Computed values

clean Co(0001), Cl atom (in ClGa; bonded to Ga) of reacted GaCl3 (split into ClGa (on Co) and 2 × Cl (on Co)), surface concentration Γ = 1.19 nm⁻²
functional: r2SCAN on r2SCAN+rVV10 geometries
remark: other products may be lower; a charge-transfer final state, so the main line may lie higher
Bader charge on core-ionised Cl, counting the hole's positive charge: 0.05 e
adsorbate's uptake of Bader electrons in response to core ionisation (overstates the charge transfer): 0.84

wurtzite ZnO(10-10) bearing 11.9 F per nm² after fluorination, Cl atom (in Cl2HSi; bonded to Si; Cl-Si 2.07 Å) of reacted SiHCl3 (split into Cl2HSi (on O) and Cl (on Zn)), surface concentration Γ = 0.75 nm⁻²
functional: r2SCAN on r2SCAN+rVV10 geometries
remark: the surface is metastable, as it has a lower form; other products may be lower
atoms-in-molecules (AIM) charge on Cl in the ground state: -0.71 e
Bader charge on core-ionised Cl, counting the hole's positive charge: 0.02 e
adsorbate's uptake of Bader electrons in response to core ionisation (overstates the charge transfer): 0.16

GaN(10-10), with one F on each top Ga and one H on each top N, Cl atom (in Cl4Hf; bonded to Hf, and to Ga of the surface; accepting an H bond from N) of reacted HfCl4 (turned into Cl4FHf (with F from the slab, on F and Ga)), surface concentration Γ = 1.01 nm⁻²
functional: r2SCAN on r2SCAN+rVV10 geometries
remark: other products may be lower
atoms-in-molecules (AIM) charge on Cl in the ground state: -0.59 e
Bader charge on core-ionised Cl, counting the hole's positive charge: 0.06 e
adsorbate's uptake of Bader electrons in response to core ionisation (overstates the charge transfer): 0.25

clean Pt(111), Cl atom (in Cl4W; bonded to W, and to Pt of the surface) of the adsorbed product of the step WCl5 → WCl4* + Cl*, surface concentration Γ = 0.94 nm⁻²
functional: r2SCAN on r2SCAN+rVV10 geometries
remark: the program warned about the relaxation's electronic state; the product may have lower forms
atoms-in-molecules (AIM) charge on Cl in the ground state: -0.41 e
Bader charge on core-ionised Cl, counting the hole's positive charge: 0.02 e
adsorbate's uptake of Bader electrons in response to core ionisation (overstates the charge transfer): 0.73

surface-fluorinated monoclinic HfO2(001) bearing 7.6 bridging fluorine atoms per square nanometer, Cl atom (in ClF2; bonded to 2 F, and to O of the surface) of reacted ClF3 (split into ClF2 (on O) and F (on Hf)), surface concentration Γ = 0.95 nm⁻²
functional: r2SCAN on r2SCAN+rVV10 geometries
remark: one of several forms of this termination; the surface is metastable, as it has a lower form; other products may be lower
atoms-in-molecules (AIM) charge on Cl in the ground state: 1.24 e

clean Cu(111), Cl atom (bonded to C; one of 2 alike) of intact adsorbed CCl4, surface concentration Γ = 1.14 nm⁻²
functional: r2SCAN on r2SCAN+rVV10 geometries
remark: at best metastable, as a reacted form is lower; a charge-transfer final state, so the main line may lie higher
Bader charge on core-ionised Cl, counting the hole's positive charge: 0.16 e
adsorbate's uptake of Bader electrons in response to core ionisation (overstates the charge transfer): 0.97

bare Au(111), Cl atom (bonded to 3 Au of the surface) of the adsorbed product of the step TiCl4 → TiCl3* + Cl*, coverage 0.86 per nm²
functional: r2SCAN on r2SCAN+rVV10 geometries
remark: the real surface's full reconstruction is left out; the product may have lower forms
atoms-in-molecules (AIM) charge on Cl in the ground state: -0.42 e
Bader charge on core-ionised Cl, counting the hole's positive charge: 0.02 e
adsorbate's uptake of Bader electrons in response to core ionisation (overstates the charge transfer): 0.60

hydroxylated (0001) slab of hexagonal La2O3 (OH coverage: 10.0 nm⁻²), Cl atom (in Cl5Si2; bonded to Si) of the adsorbed product of the step O-H* + Si2Cl6 → O-Si(SiCl3)Cl2* + HCl (SiCl3 = trichlorosilyl), surface concentration Γ = 0.83 nm⁻²
functional: r2SCAN on r2SCAN+rVV10 geometries
remark: one of several forms of this termination; the surface is metastable, as it has a lower form; the product may have lower forms
atoms-in-molecules (AIM) charge on Cl in the ground state: -0.74 e

hydroxylated α-cristobalite SiO2(101) (single silanols, 4.9 OH/nm²), Cl atom (in ClHOSb; bonded to Sb) of the adsorbed product of the step O-SbCl2* + H2O → O-SbCl(OH)* + HCl (earlier: SbCl3 binds at O-H and loses Cl as HCl), surface concentration Γ = 0.61 nm⁻²
functional: r2SCAN on r2SCAN+rVV10 geometries
remark: the product may have lower forms
atoms-in-molecules (AIM) charge on Cl in the ground state: -0.57 e

bare GaAs (110) substrate, Cl atom (bonded to Ga of the surface) of reacted SiHCl3 (split into Cl2HSi (on As) and Cl (on Ga)), surface concentration Γ = 0.74 nm⁻²
functional: r2SCAN on r2SCAN+rVV10 geometries
remark: other products may be lower
atoms-in-molecules (AIM) charge on Cl in the ground state: -0.61 e
Bader charge on core-ionised Cl, counting the hole's positive charge: 0.06 e
adsorbate's uptake of Bader electrons in response to core ionisation (overstates the charge transfer): 0.24

hydroxylated α-Al2O3(0001) surface with 15.3 bridging OH groups per nm², Cl atom (in Cl3Ta; bonded to Ta; accepting an H bond from O; one of 2 alike) of the adsorbed product of the step O-H* + O-TaCl4* → (O)2TaCl3* + HCl (earlier: TaCl5 binds at O-H and loses Cl as HCl), surface concentration Γ = 0.73 nm⁻²
functional: r2SCAN on r2SCAN+rVV10 geometries
remark: the product may have lower forms
atoms-in-molecules (AIM) charge on Cl in the ground state: -0.64 e
Bader charge on core-ionised Cl, counting the hole's positive charge: 0.06 e
adsorbate's uptake of Bader electrons in response to core ionisation (overstates the charge transfer): 0.25

clean (0001) surface of β-Si3N4, Cl atom (bonded to Cl) of intact adsorbed Cl2, surface concentration Γ = 0.67 nm⁻²
functional: r2SCAN on r2SCAN+rVV10 geometries
remark: the surface is metastable, as it has a lower form; at best metastable, as a reacted form is lower
atoms-in-molecules (AIM) charge on Cl in the ground state: -0.16 e

trigonal diniobium nitride (P-31m), interstitial chlorine atom, lowest-energy site, Cl kicks out N and occupies its site, Cl coordinated by 6 Nb and 1 N, host N displaced off-lattice
functional: DFT-r2SCAN
partial charge on chlorine from Bader analysis: -1.14 e
volume of the Cl atom's Bader basin: 14.3 Å³